Calculated properties

crystal  space group  theory  magnetic moment [μB per atom]
La2AgAl2Si  C2/m  r²SCAN  0.00